DFT results

PET-MAD-S 1.6 (machine-learned potential) predicts that rhombohedral Ga₃In₂N₅ (R3m) (-0.5% uniaxial strain along [11-20]) has a strain energy per atom of 0.227 meV per atom and a uniaxial stress (+ tensile, − compressive) of -1.098 GPa.
r²SCAN+D3(BJ) gives AuAsS (Pca21) (+1.5% biaxial strain in the (001) plane) a strain energy per atom of 3.363 meV per atom and a ⟨σ∥⟩ (tension positive) of 1.655 GPa.
r²SCAN+D3(BJ)-ATM predicts that Na2O (Fd-3m) (-1% biaxial strain in the (111) plane) has a strain energy per atom of 0.477 meV per atom and a ⟨σ∥⟩ (tension positive) of -0.186 GPa.
PET-OMAD-S (machine-learned potential) gives Sn2Ge2SeTe3 (Cm) (+4.5% shear strain between [010] and [001]) a strain energy per atom of 4.365 meV per atom and a shear stress τ of 1.050 GPa.
DFT (LDA) predicts that rhombohedral HgK₄P₂ (R-3m) (+1% biaxial strain in the (11-20) plane, other dimensions held) has a strain energy per atom of 1.052 meV per atom and a ⟨σ∥⟩ (tension positive) of 0.498 GPa.
DFT-PBEsol predicts that orthorhombic plumbic oxide (Pnma) (+3% uniaxial strain along [010], other dimensions held) has a strain energy per atom of 6.000 meV per atom and a uniaxial stress (+ tensile, − compressive) of 5.035 GPa.
optPBE-vdW gives kesterite Cu₂GeTe₄Zn (+1.5% uniaxial strain along [001]) a strain energy per atom of 0.724 meV per atom and a uniaxial stress (+ tensile, − compressive) of 0.565 GPa.
PET-OMat-S (machine-learned potential) gives cubic Cr₆InSi (Pm-3) (-2% biaxial strain in the (001) plane) a strain energy per atom of 12.06 meV per atom and a ⟨σ∥⟩ (tension positive) of -8.040 GPa.
r²SCAN+D3(BJ) gives Pb4H6Cl10Si4 (P-1) (-3.6% uniaxial strain along [100], other dimensions held) a strain energy per atom of 2.125 meV per atom and a uniaxial stress (+ tensile, − compressive) of -0.779 GPa.
PET-OMat-S (machine-learned potential) gives tetragonal barium lithium orthosilicate (I-42m) (-1% biaxial strain in the (100) plane) a strain energy per atom of 0.854 meV per atom and a ⟨σ∥⟩ (tension positive) of -1.158 GPa.
DFT (r2SCAN) predicts that In5GaAlN7 (R3m) (-1.5% uniaxial strain along [0001]) has a strain energy per atom of 3.273 meV per atom and a uniaxial stress (+ tensile, − compressive) of -5.732 GPa.
MS1 gives NiAs-type scandium monotelluride (-2.4% uniaxial strain along [11-20]) (remark: doubtful) a strain energy per atom of 2.775 meV per atom.
DFT (r2SCAN) gives pyrochlore-type scandium pyrosilicate (+2.25% shear strain between [001] and [110]) a strain energy per atom of 2.142 meV per atom and a shear stress τ of 3.275 GPa.
DFT-PBEsol predicts that Cu2NiSn (P4/mmm) (-3% uniaxial strain along [110]) (remark: doubtful) has a strain energy per atom of 7.333 meV per atom.
DFT (r2SCAN) predicts that monoclinic HfO₅W (Pm) (-1% biaxial strain in the (001) plane) has a strain energy per atom of 3.679 meV per atom and a ⟨σ∥⟩ (tension positive) of -4.312 GPa.
MACE-MPA-0 (machine-learned potential) predicts that tetragonal Cd₂HgMgS₄ (I-42m) (-0.8% uniaxial strain along [100]) has a strain energy per atom of 0.108 meV per atom and a uniaxial stress (+ tensile, − compressive) of -0.167 GPa.
DFT (r2SCAN) gives hexagonal tungstia (P6/mmm) (-1% biaxial strain in the (11-20) plane) a strain energy per atom of 5.356 meV per atom and a ⟨σ∥⟩ (tension positive) of -5.428 GPa.
GFN1-xTB (tight binding) predicts that laitakarite (Bi4Se3) (R-3m) (+2.4% uniaxial strain along [11-20], other dimensions held) has a strain energy per atom of 6.042 meV per atom and a uniaxial stress (+ tensile, − compressive) of 2.820 GPa.
rigid-ion Morse (force field) predicts that tetragonal O₈Si₂SnZr (I-4) (+3% biaxial strain in the (001) plane) has a strain energy per atom of 28.06 meV per atom and a ⟨σ∥⟩ (tension positive) of 13.87 GPa.
PET-OMat-S (machine-learned potential) predicts that tetragonal Al₆CoPtRu₄ (P4/mmm) (-0.5% biaxial strain in the (001) plane) has a strain energy per atom of 0.640 meV per atom and a ⟨σ∥⟩ (tension positive) of -1.529 GPa.
N12 predicts that trigonal Cd₃S₃TeZn (P3m1) (+2% uniaxial strain along [11-20]) has a strain energy per atom of 1.122 meV per atom and a uniaxial stress (+ tensile, − compressive) of 0.895 GPa.
PET-OMAD-S (machine-learned potential) gives tetragonal Ag₂Bi₂O₄Se₂Zr (I4/mmm) (+1.5% biaxial strain in the (001) plane) a strain energy per atom of 5.595 meV per atom and a ⟨σ∥⟩ (tension positive) of 3.648 GPa.
PET-OMAD-S (machine-learned potential) predicts that orthorhombic CSi₄Sn (Imm2) (-3.6% biaxial strain in the (001) plane) has a strain energy per atom of 22.46 meV per atom and a ⟨σ∥⟩ (tension positive) of -5.617 GPa.
PET-OMat-S (machine-learned potential) gives tetragonal Pb₃Se₂SnTe₂ (P4/mmm) (+0.75% uniaxial strain along [110]) a strain energy per atom of 0.527 meV per atom and a uniaxial stress (+ tensile, − compressive) of 0.699 GPa.
DFT (r2SCAN) predicts that orthorhombic CoNbRu₃Ta₃ (Amm2) (+1.5% shear strain between [100] and [001]) has a strain energy per atom of 0.592 meV per atom and a shear stress τ of 0.808 GPa.
DFT (r2SCAN) predicts that monoclinic Be₂Cd₃STe₄ (Cm) (+1.5% shear strain between [010] and [100]) has a strain energy per atom of 0.319 meV per atom and a shear stress τ of 0.247 GPa.
SevenNet-0 (machine-learned potential) gives monoclinic Ge₅Se₇ (C2/m) (+1% uniaxial strain along [100]) a strain energy per atom of 0.217 meV per atom and a uniaxial stress (+ tensile, − compressive) of 0.276 GPa.
DFT-PBEsol predicts that monoclinic O₁₂Se₃W (C2) (+1% uniaxial strain along [001]) has a strain energy per atom of 0.534 meV per atom and a uniaxial stress (+ tensile, − compressive) of 2.140 GPa.
PET-OMAD-S (machine-learned potential) gives MgPtNiIn (F-43m) (+1% uniaxial strain along [111]) a strain energy per atom of 0.861 meV per atom and a uniaxial stress (+ tensile, − compressive) of 1.763 GPa.
MACE-MPA-0 (machine-learned potential) predicts that monoclinic AsS₄Sc₄ (C2/m) (+3% uniaxial strain along [100]) has a strain energy per atom of 5.273 meV per atom and a uniaxial stress (+ tensile, − compressive) of 2.705 GPa.
MACE-MPA-0 (machine-learned potential) gives monoclinic Ag₅BiO₅ (C2/m) (+0.8% biaxial strain in the (001) plane) a strain energy per atom of 0.470 meV per atom and a ⟨σ∥⟩ (tension positive) of 0.622 GPa.
DFT (r2SCAN) gives rhombohedral Hg₄Se₂Te₅Zn₃ (R3m) (+4.5% shear strain between [1-100] and [0001]) a strain energy per atom of 3.018 meV per atom and a shear stress τ of 0.707 GPa.